First-principles data

Compound, Symmetry, System, Method, Remark, Result
wurtzite GaN with Be on 16.7% of the cation sites and Hf on 16.7% of the cation sites, -, "stress-free, one quasi-random Ga32Be8Hf8N48 cell", HSE06, not checked against measurements, √(C_33^D/ρ) 6.79 km/s
a free-standing (010) film of 6 cation layers cut from polar orthorhombic (Pca21) HfO2, -, "polar axis c, with 2 × (O replaced by NH) on each face per 26 Å² cell", HSE06 on r2SCAN+rVV10 geometries, not checked against measurements; sensitive to the arrangement of H; the k-mesh can miss a band edge, "electron affinity E_vac − E_C (bulk E_C, avg. of both faces) 0.73 eV"
amorphous indium gallium oxide with an atomic In:Ga ratio of 1:1, -, "O atom (bonded to 3 In and 1 Ga; to 2 In and 1 Ga without the defect; 3.01 Å from the defect) at interstitial H (charge -1; as a hydroxyl; nearest metals Ga at 2.6 Å, In at 2.7 Å, In at 2.9 Å, In at 2.9 Å and Ga at 2.9 Å)", r²SCAN, "such values missed their lab check; a learned potential made the glass; metals trap two of the electrons, and in HSE06 such forms are almost never as stable as charge +1; the sign means little, as η is near 1", C_Q(¹⁷O) -3.57 MHz; electric field gradient asymmetry parameter 0.95
wurtzite GaN, P63mc, "Mn on Ga's site next to interstitial F, charge 0, spin 3/2, about Cs symmetry, nucleus: Ga with 4 N at 1.94 to 1.98 Å, 3.22 Å from the atom with the most spin", PBEsol on HSE06 geometries, -, nuclear quadrupole coupling constant (NQCC) of gallium-69 8.79 MHz; local spin population from Voronoi analysis 0.013 electrons
Fe3 cluster adsorbed on clean AlN(10-10), -, no chemical reaction with the support, PBEsol, "the same calculation in r2SCAN+rVV10 missed its lab check; the heaped form may be barely stable, or a saddle", flat-lying to heaped or upright conversion energy 1.11 eV
gas-phase dissociative ionization e⁻ + MnCp(CO)(SMe2) → MnCp(SMe2)⁺ + CO + 2 e⁻, -, -, r2SCAN-D4//ωB97X-D3(BJ), not checked against measurements, minimum energy thermochemically required for the reaction at 0 K 6.72 eV
M-phase (P21/c) ZrO2 (-111) film with 6 layers of metal ions and vacuum on both sides, -, "2×1 cell, bare faces, 2 yttrium in place of zirconium and 1 oxygen vacancy per 89 Å² cell, dopants in the first cation layer from the surface", PBEsol on r2SCAN+rVV10 geometries, the same calculation in r2SCAN+rVV10 missed its lab check, energy of segregation from the film centre (negative if exothermic) -1.028 eV per Y
"surface reaction CH3CNCH3* → CH3NCCH2* + H* over η2-CuAl(001) (Al/Cu termination, b < c < a setting)", -, -, r2SCAN+rVV10//rev-vdW-DF2, not checked against measurements, "energy change of the surface reaction, each species adsorbed on its own 0.21 eV"
alpha-Al2O3, R-3c, "N on O's site next to Zn on Al's site, charge -1, spin 1/2, about C1 symmetry, nucleus: N with 3 Al at 1.86 to 1.94 Å and 1 Zn at 2.20 Å, part of the defect and with the most spin", PBEsol on HSE06 geometries, -, isotropic part of the nitrogen-14 hyperfine tensor 16.3 MHz; dipolar hyperfine coupling T of ¹⁴N (A∥ = A_iso + 2T) 32.9 MHz; ¹⁴N NQCC 5.65 MHz; local spin population from Voronoi analysis 0.702 electrons
"hydroxylated wurtzite ZnO(0001), with 5.6 bridging OH per nm²", -, "surface O atom (bonded to H and Zn, and to C of the adsorbate; donating an H bond to O; 0.7 Å above the adsorbate-free surface's top heavy atom) beside intact adsorbed C2H4, coverage 0.92 per nm²", r2SCAN ΔSCF on r2SCAN+rVV10 geometries, the slab has an unscreened polarization field; the slab's own field lowers the top's lines by roughly 0.2 eV against the substrate's; a bond of the surface opens, "O 1s binding energy (referenced to the vacuum level of the adsorbate-free surface, calibrated to one measured line) 535.38 eV; O 1s BE shift from the substrate signal 2.10 eV; O 1s initial-state shift vs. the substrate line 0.85 eV"
amorphous SiO2 containing 1.4 free OH per nm², -, "ligand transfer O* + PF5 → O-PF4* + F*, which hands F to a top Si atom (originally bonded to 4 O), 1.45 nm² surface cell", r2SCAN+rVV10, "one patch of a glass that a learned potential made; the site is in a strained three-membered ring; the surface is metastable, as it has a lower form", net Bader charge on the reacting Si atom at the saddle point 3.33 e; net Bader charge on the reacting O atom at the saddle point -1.62 e; net Bader charge on the reacting P atom at the saddle point 3.99 e; net Bader charge on the reacting F atom at the saddle point -0.84 e
substitutional In at the Ni site 4.3 Å below the Al-terminated NiAl(100) surface, -, -, rev-vdW-DF2, -, vertical position of In above the clean surface's outermost atoms -4.14 Å; off-centre displacement of the indium atom 0.16 Å; nearest In–Ni separation 2.69 Å; nearest In–Al separation 2.70 Å; q_Bader(In) -0.79 e; maximum displacement of the host atoms 0.41 Å
unmodified iridium (111), -, "ordered monolayer of the carboxylic acid C12H25NO2 (R-COOH → RCOO* + ½ H2, R = 11-aminoundecyl), coverage 4.49 molecules nm⁻², 2 per surface cell", r2SCAN+rVV10 on rev-vdW-DF2 geometries, this kind of calculation missed its lab check; such changes were mostly too negative, ΔΦ -2.36 eV
silicon (Si), -, "chromium–gold defect pair (Cr_i–Au_Si), charge +1, spin 1, about C3v symmetry, nucleus: Si with 3 Si at 2.33 Å and 1 Au at 2.36 Å, 4.95 Å from the atom with the most spin", HSE06, may be spin-contaminated, local spin population from Voronoi analysis -0.202 electrons; s-projected spin magnetization within the atom's PAW sphere -0.004 electrons; p contribution to the site's PAW-sphere spin magnetisation -0.076 electrons; d-orbital spin population in the atom's PAW sphere -0.006 electrons
tetragonal indium (In), I4/mmm, "body-centered tetragonal, relaxed shear in the (011)[1-11] system", r²SCAN, "in r2SCAN the structure is unstable, or nearly so, even before it's strained; so low a stress is rough, and there may be a later peak", true shear stress at a shear strain of 1.4% 0.07 GPa; true shear stress at a shear strain of 3.5% 0.15 GPa; true shear stress at a shear strain of 5.2% 0.20 GPa; true shear stress at a shear strain of 6.1% 0.22 GPa; true shear stress at a shear strain of 7% 0.23 GPa; true shear stress at a shear strain of 7.4% 0.23 GPa
"amorphous mixed oxide of indium, gallium and zinc in the atomic proportions 1:4:1", -, "O atom (neighbours Ga at 1.86 Å (which has 5 O), Ga at 2.05 Å (5 O), In at 2.13 Å (5 O); 1.92 Å from the defect) at an O vacancy (charge +2; the missing O was bonded to 3 Ga; nearest metals Ga at 1.8 Å, Ga at 2.1 Å, Ga at 2.3 Å, In at 2.8 Å and Ga at 3.3 Å), broadening = 1 eV, energy calibrated to expt. ZnO peak", LAK with a full core hole on r2SCAN geometries, not checked against measurements; a learned potential made the glass; includes a lasting rearrangement of the glass, maximum cross-section σ_max of the 1st of 3 O K-edge absorption peaks 1.04 Mb; O K-edge XAS peak cross-section (peak 2 of 3) 0.62 Mb; O K-edge absorption cross section at the 3rd of 3 peaks 0.42 Mb